DFT results

At the ωB97X-D3(BJ) level, the product complex of the vapor-phase ligand redistribution Ti(CH3)Cl3 + Zn(C2H5)2 → Ti(C2H5)(CH3)Cl2 + Zn(C2H5)Cl (spin multiplicity 1) shows a d(Zn–Cl) for the bond formed by the reaction of 2.31 Å and a MBO of the Zn–Cl bond that forms in the reaction of 0.52.